Computed values

At the HSE06 level, MgSeO4 in Pnma, no. 62 shows a computed electronic band gap of 5.6 eV.
At the r²SCAN level, La2Rh3Sn5 in Ibam, no. 72 shows a mean net atomic charge of La from Bader analysis of 1.51 e, a mean net atomic charge of Rh from Bader analysis of -1.00 e and a mean net atomic charge of Sn from Bader analysis of 0.00 e.